Computed values

According to r²SCAN, Cd2OSe (I-42d, #122) has a bulk modulus of 75 GPa.
According to HSE06, Ag2KS4Sb (I-42m, #121) has a calculated direct gap Eg^dir of 2.27 eV.
At the HSE06 level, La3O7Sb (Cmcm, #63) shows a calculated direct gap Eg^dir of 4.97 eV.
According to r²SCAN, MgSr3Zn3 (Cmcm, #63) has a formation energy from the elements of -0.18 eV/atom.
At the r2SCAN+U level, BaNd2NiO5 (Immm) shows a modulus of elasticity in shear of 63 GPa and an E of 163 GPa.
At the r²SCAN level, Zn5Se4S (P3m1) shows a high-frequency dielectric constant ε∞ (r2SCAN) of 6.11.
According to r2SCAN+U, FeIn3O10Ti2 (P2_1, #4) has a formation energy from the elements of -2.40 eV/atom.
At the r2SCAN+rVV10 level, CdTeI (C2/m) shows a formation energy from the elements of -0.50 eV/atom.